Calculated properties

B in place of one W atom 1.2 Å below the Si-terminated tetragonal WSi2(112) surface, B relaxes off the site by rev-vdW-DF2 (remark: metastable, as a structure with a displaced host atom lies lower) -> Δz of B from the topmost clean-surface atoms (positive outward) -1.93 Å, off-center displacement of B 1.18 Å, nearest-neighbor B–Si distance 2.02 Å, nearest-neighbor B–W distance 2.29 Å, Bader charge of the boron atom -1.39 e, maximum host-atom displacement 0.67 Å
B substituting for one W atom at a depth of 3.1 Å in W(100), B displaced from the lattice site after relaxation by rev-vdW-DF2 -> Δz of B from the topmost clean-surface atoms (positive outward) -3.90 Å, off-center displacement of B 0.83 Å, nearest-neighbor B–W distance 2.32 Å, Bader charge of the boron atom -0.69 e, maximum host-atom displacement 0.09 Å
B in place of one Ti atom 2.2 Å below the Ti(0001) surface by rev-vdW-DF2 (remark: magnetic, but relaxed without spin) -> Δz of B from the topmost clean-surface atoms (positive outward) -2.57 Å, off-center displacement of B 0.51 Å, nearest-neighbor B–Ti distance 2.36 Å, Bader charge of the boron atom -1.75 e, maximum host-atom displacement 0.95 Å
B in place of one Ti atom 4.2 Å below the TiN(100) surface, B displaced from the lattice site after relaxation by rev-vdW-DF2 (remark: run without spin, though it may be magnetic) -> Δz of B from the topmost clean-surface atoms (positive outward) -4.83 Å, off-center displacement of B 0.92 Å, nearest-neighbor B–N distance 1.49 Å, Bader charge of the boron atom 2.05 e, maximum host-atom displacement 0.29 Å
interstitial boron impurity just beneath the (111) face of aluminum, 2.0 B/nm², most stable site at a depth of 2.15–4.3 Å by rev-vdW-DF2 -> Δz of B from the topmost clean-surface atoms (positive outward) -3.56 Å, nearest-neighbor B–Al distance 2.15 Å, Bader charge of the boron atom -3.25 e
subsurface interstitial B under the Ru/Si-terminated CsCl-type RuSi(110) surface, 1.4 B/nm², most stable site at a depth of 2.15–4.3 Å by rev-vdW-DF2 -> Δz of B from the topmost clean-surface atoms (positive outward) -3.11 Å, nearest-neighbor B–Si distance 1.90 Å, nearest-neighbor B–Ru distance 2.13 Å, Bader charge of the boron atom -1.19 e
B in place of one Si atom 2.5 Å below the Ni/Si-terminated NiSi(111) surface, axes b < a < c by rev-vdW-DF2 -> Δz of B from the topmost clean-surface atoms (positive outward) -2.60 Å, off-center displacement of B 0.15 Å, nearest-neighbor B–Ni distance 2.03 Å, Bader charge of the boron atom -0.09 e, maximum host-atom displacement 0.38 Å
substitutional B at a top-layer Al site of the Al-terminated γ-TiAl(110) surface, planes indexed using the cell with four atoms by rev-vdW-DF2 -> Δz of B from the topmost clean-surface atoms (positive outward) -0.66 Å, off-center displacement of B 0.66 Å, nearest-neighbor B–Al distance 2.19 Å, nearest-neighbor B–Ti distance 2.39 Å, Bader charge of the boron atom -1.68 e, maximum host-atom displacement 0.18 Å
substitutional B on the Rh site 0.5 Å below the Si-terminated (011) surface of MnP-type RhSi, B relaxes to an off-site position, axes chosen so that b < a < c by rev-vdW-DF2 -> Δz of B from the topmost clean-surface atoms (positive outward) -2.11 Å, off-center displacement of B 1.97 Å, nearest-neighbor B–Si distance 2.06 Å, nearest-neighbor B–Rh distance 2.19 Å, Bader charge of the boron atom -0.80 e, maximum host-atom displacement 0.20 Å
B in place of one Ti atom 2.8 Å below the Si/Ti-terminated C54-TiSi2(131) surface, axes a < b < c, B relaxes off the site by rev-vdW-DF2 (remark: a host atom moved far off its site; metastable, as the impurity lies lower away from the site) -> Δz of B from the topmost clean-surface atoms (positive outward) -1.22 Å, off-center displacement of B 2.10 Å, nearest-neighbor B–Si distance 2.07 Å, nearest-neighbor B–Ti distance 2.47 Å, Bader charge of the boron atom -1.18 e, maximum host-atom displacement 1.44 Å
single B-for-Ru substitution 4.2 Å under the mixed Al–Ru termination of RuAl(110), B displaced from the lattice site after relaxation by rev-vdW-DF2 -> Δz of B from the topmost clean-surface atoms (positive outward) -3.46 Å, off-center displacement of B 1.00 Å, nearest-neighbor B–Al distance 2.12 Å, nearest-neighbor B–Ru distance 2.25 Å, Bader charge of the boron atom -0.69 e, maximum host-atom displacement 0.53 Å
subsurface interstitial B under the ferromagnetic Co(0001) surface, 2.1 B atoms/nm², most stable site up to 2.15 Å deep by rev-vdW-DF2 -> Δz of B from the topmost clean-surface atoms (positive outward) -0.60 Å, nearest-neighbor B–Co distance 1.85 Å, Bader charge of the boron atom -0.11 e, change in the slab's magnetic moment -1.5 μB
transition state for diffusion of B into the stepped Mo(321) surface, 1.8 B/nm², most stable surface site ↔ most stable subsurface site within the top 2.15 Å by rev-vdW-DF2 -> Δz of B from the topmost clean-surface atoms (positive outward) -1.25 Å, nearest-neighbor B–Mo distance 2.05 Å, Bader charge of the boron atom -0.73 e
surface-bound B atom on a slab of CoSi(100) with Co and Si in the top layer, most favorable site, 1.3 B atoms nm⁻² by rev-vdW-DF2 (remark: run without spin, though it may be magnetic) -> Δz of B from the topmost clean-surface atoms (positive outward) 0.50 Å, nearest-neighbor B–Si distance 1.91 Å, nearest-neighbor B–Co distance 2.01 Å, Bader charge of the boron atom -1.09 e
transition state for B diffusion into Si-terminated TaSi<sub>2</sub>(10-12), 1.0 B/nm², most stable surface site ↔ most stable subsurface site within the top 2.15 Å by rev-vdW-DF2 -> Δz of B from the topmost clean-surface atoms (positive outward) 0.02 Å, nearest-neighbor B–Si distance 2.04 Å, nearest-neighbor B–Ta distance 2.33 Å, Bader charge of the boron atom -1.23 e
single B-for-Rh substitution in the uppermost atomic plane of Rh(110), B displaced from the lattice site after relaxation by rev-vdW-DF2 -> Δz of B from the topmost clean-surface atoms (positive outward) -0.68 Å, off-center displacement of B 1.03 Å, nearest-neighbor B–Rh distance 2.05 Å, Bader charge of the boron atom 0.24 e, maximum host-atom displacement 0.07 Å
B replacing one Si atom at a depth of 0.6 Å in Ni-terminated δ-Ni<sub>2</sub>Si(100), b < a < c setting by rev-vdW-DF2 -> Δz of B from the topmost clean-surface atoms (positive outward) -0.66 Å, off-center displacement of B 0.34 Å, nearest-neighbor B–Ni distance 2.06 Å, Bader charge of the boron atom -0.14 e, maximum host-atom displacement 0.38 Å
interstitial B in the subsurface of Si-terminated CoSi<sub>2</sub>(111), 2.0 B nm⁻², minimum-energy subsurface site no deeper than 2.58 Å by rev-vdW-DF2 (remark: metastable, as a structure with a displaced host atom lies over 1 eV lower) -> Δz of B from the topmost clean-surface atoms (positive outward) -1.90 Å, nearest-neighbor B–Si distance 1.90 Å, nearest-neighbor B–Co distance 2.02 Å, Bader charge of the boron atom -0.84 e
surface-bound B atom on a slab of NiAl(110) with Al and Ni in the top layer, most favorable site, 1.4 B atoms nm⁻² by rev-vdW-DF2 -> Δz of B from the topmost clean-surface atoms (positive outward) 0.51 Å, nearest-neighbor B–Ni distance 1.86 Å, nearest-neighbor B–Al distance 2.16 Å, Bader charge of the boron atom -1.10 e
B substituting for one Cu atom at a depth of 2.5 Å in Cu(110) by rev-vdW-DF2 -> Δz of B from the topmost clean-surface atoms (positive outward) -2.94 Å, off-center displacement of B 0.49 Å, nearest-neighbor B–Cu distance 2.10 Å, Bader charge of the boron atom -0.20 e, maximum host-atom displacement 0.86 Å
substitutional boron impurity on a host site 2.2 Å below the stepped (211) face of iridium, B displaced from the lattice site after relaxation by rev-vdW-DF2 (remark: metastable, as the impurity lies over 1 eV lower away from the site) -> Δz of B from the topmost clean-surface atoms (positive outward) -1.76 Å, off-center displacement of B 1.01 Å, nearest-neighbor B–Ir distance 2.01 Å, Bader charge of the boron atom 0.54 e, maximum host-atom displacement 0.29 Å
the transition state for diffusion of B into the Al/Sc-terminated Al3Sc(111) surface, 1.1 B atoms/nm², between its most stable site up to 2.15 Å deep and that 2.15 to 4.3 Å deep by rev-vdW-DF2 -> Δz of B from the topmost clean-surface atoms (positive outward) -2.14 Å, nearest-neighbor B–Al distance 1.98 Å, nearest-neighbor B–Sc distance 2.25 Å, Bader charge of the boron atom -2.40 e
B in place of one Al atom in the top plane of the Al-terminated Al3Ti(110) surface by rev-vdW-DF2 -> Δz of B from the topmost clean-surface atoms (positive outward) -0.57 Å, off-center displacement of B 0.67 Å, nearest-neighbor B–Al distance 2.17 Å, nearest-neighbor B–Ti distance 2.31 Å, Bader charge of the boron atom -1.96 e, maximum host-atom displacement 0.22 Å